RPBE on rescaled rev-vdW-DF2 geometries predicts that Al-terminated NiAl(100) with one Ni atom 1.4 Å below the surface replaced by B (B relaxes off the site) (remark: the same calculation in rev-vdW-DF2 missed its lab check on pure metals) has a ΔE_seg (this site minus the equivalent site at 4.3 Å depth) of -1.77 eV. r2SCAN predicts that Pd replacing Hf at the metal-centered coherent twin boundary (cations on the twin plane), (111), in HfN (Fm-3m, #225) (remark: not checked against measurements; the reference site may not be converged; a lower structure may be missing) has a segregation energy at the site closest to the fault plane (negative = bound) of 0.541 eV, a ΔE_seg (most favorable site near the fault, negative = segregation favored) of 0.282 eV and a Δγ per 1% of sites (dilute random solution estimate) of 23.3 mJ/m². HSE06 on r2SCAN geometries (VASP) gives C on Sb's site at the intrinsic stacking fault on (111) in AlSb (F-43m) (charge -1) (remark: not checked against measurements; uncertain by about 0.005 eV from the potential step across the fault) a dopant segregation energy at the site closest to the fault plane, taken from the side of the polar fault with the lower dopant energy, negative values meaning segregation is favored of 0.032 eV and a dopant segregation energy at the most favorable site near the fault, taken from the side of the polar fault with the lower dopant energy, negative values meaning segregation is favored of 0.010 eV. r2SCAN+rVV10 on rescaled rev-vdW-DF2 geometries predicts that the N-terminated ε-TaN(10-11) surface with one N atom of its top plane replaced by In (In relaxes off the site) (remark: the same calculation in rev-vdW-DF2 missed its lab check on pure metals; metastable, as the impurity lies lower away from the site; reference state: metastable, as a structure with a displaced host atom lies over 1 eV lower) has a ΔE_seg (this site minus the equivalent site at 4.8 Å depth) of -9.32 eV. r2SCAN predicts that Ta_Re at the (0001) I2 stacking fault in Re (P63/mmc, #194) (remark: not checked against measurements) has a segregation energy at the site closest to the fault plane (negative = bound) of -0.488 eV.